| formula | symmetry | case | theory | remark | result |
|---|---|---|---|---|---|
| Pd-Au compound PdAu7 | Cmmm | - | PET-OMAD-S (machine-learned potential) | without LO-TO splitting | maximum zone-center phonon frequency (no LO-TO splitting) 170 cm-1 |
| C4GeSi4Sn | R3m | - | revPBE+D3(BJ) | - | heat of formation 0.25 eV/atom |
| Mn3Co20P6 | Fm-3m | - | DFT-PBE | - | a-axis lattice constant 10.97 angstrom |
| Gd-Zn-Tl compound GdZnTl | P63/mmc | (0001)-plane biaxial strain: -0.8% | DFT-PBEsol | - | net magnetic moment μ 2.44 μB per atom |
| YLuCl6 (yttrium lutetium chloride) | C2 | - | PBE+D3(BJ) | - | a-axis lattice constant 6.769 angstrom; b 11.68 angstrom; cell parameter along the c axis 6.377 angstrom; crystal density 3.354 g/cm³; ⟨dNN⟩ 2.600 angstrom; angle β between the conventional lattice vectors a and c 110.6 degrees |
| SnSi9 (tin silicide) | I-4m2 | uniaxial strain ∥ [001]: -0.5% | PET-MAD-S 1.6 (machine-learned potential) | - | wavenumber of the lowest-lying optical phonon at the Brillouin zone centre (negative if imaginary) 78.06 cm-1 |
| cobalt aluminide | P63/mmc | - | SevenNet-0 (machine-learned potential) | - | atomic volume 12.8 Å^3/atom |
| Pt3NiSi4 (platinum nickel silicide) | Cmc21 | (001)-plane biaxial strain: -1% | DFT-PBEsol | - | density of electronic states g(E) within roughly 0.4 eV on either side of the Fermi level 0.255 states/eV per atom; E_strained − E_unstrained 2.793 meV per atom; mean biaxial stress (tension positive) -3.247 GPa |
| Cd3MgS2Se2 | Cmm2 | - | HSE06@PBE | - | calculated minimum direct band gap 2.139 eV |
| GeSi7 | P-43m | -2% uniaxial strain along [111] | DFT-PBE | - | atomic volume 20.5 Å^3/atom |
| SSeTi | P-6m2 | - | GFN1-xTB (tight binding) | doubtful: it relaxed to a cell whose proportions differ from the given one's by over 8% | density of electronic states g(E) within roughly 0.2 eV on either side of the Fermi level 0.587 states/eV per atom |
| SnGeO4 | Pmn21 | +0.5% uniaxial strain along [100] | DFT-PBE | - | calculated minimum direct band gap 0.711 eV |
| CuAlSiO4 | I212121 | at 3 GPa | DFT-PBEsol | - | electron band mass 0.46 m0 |
| Mn-Co-Pt-Ni compound MnCoPt3Ni3 | P4mm | - | PW91 | - | calculated band gap 0.00 eV |
| Al3AsSb2 | Imm2 | - | PET-MAD-S 1.6 (machine-learned potential) | without LO-TO splitting | maximum zone-center phonon frequency (no LO-TO splitting) 337 cm-1 |
| As5O9Rb3 | P31m | constrained to the Cs3As5O9 lattice | DFT-PBE | - | electron band mass 0.68 m0 |